Q: What does r²SCAN give for a Cd-on-Na substitution (site 1 of 4) in Br1 Cl5 Na6 (P2/m, no. 10) (1 out of 12)?
A: The total spin magnetic moment of the cell is 1 μB and the largest single-site spin moment (m_max) is 0.368 μB.

Task: estimate the PBE+D3 result for a neutral Al-on-Te antisite in AgAlSeTe (I212121) (32-atom cell) (remark: doubtful: the moment doesn't fit the electron count, so bands are partly filled on this k-mesh).
Answer: total spin magnetic moment of the cell 0.778 μB and largest single-site spin moment (m_max) 0.248 μB

Q: What does PBE give for Ge substituting for Ga in Ga4AsN3 (P-43m) (1 in 16) (remark: doubtful)?
A: The total spin magnetic moment of the cell is 0.059 μB and the largest single-site spin moment (m_max) is 0.001 μB.

Task: estimate the PBEsol result for a neutral Sc vacancy in Sc2InGaN4 (R-3m) (32-atom cell) (remark: doubtful: the moment doesn't fit the electron count, so bands are partly filled on this k-mesh).
Answer: total spin magnetic moment of the cell 1.227 μB and largest single-site spin moment (m_max) 0.203 μB

Q: What does LDA give for a neutral In vacancy (site 3 of 4) in As7 Ga3 In4 (Cm, no. 8) (42 atoms/cell) (remark: doubtful)?
A: The total spin magnetic moment of the cell is 0.000 μB and the largest single-site spin moment (m_max) is 0.000 μB.

Q: What does PBE+D3 give for a Si-on-Sb substitution in pyrargyrite (silver thioantimonite) (1 out of 4) (remark: doubtful: the moment doesn't fit the electron count, so bands are partly filled on this k-mesh)?
A: The total spin magnetic moment of the cell is 0.778 μB and the largest single-site spin moment (m_max) is 0.088 μB.

Task: estimate the PBE result for a S-on-Br substitution (site 2 of 2) in Ba4 Br4 Ge1 (P4̄3m, no. 215) (with 25% sulfur).
Answer: total spin magnetic moment of the cell 1 μB and largest single-site spin moment (m_max) 0.278 μB

Task: estimate the PBE result for an Au-on-Pb substitution in Ca3 F8 Pb1 (P4/mmm, no. 123) (1 out of 4).
Answer: total spin magnetic moment of the cell 1 μB and largest single-site spin moment (m_max) 0.594 μB